With DFT (PBEsol), we obtain for a neutral N interstitial in HfB2 (P-3m1) (54-atom cell, B-rich) an E_f of 3.76 eV.

With DFT (PBE), we obtain for the cubic Mo₂WTa (110) surface (Fm3̄m) (6.8 Å thick layer) a vacuum work function of 4.69 eV.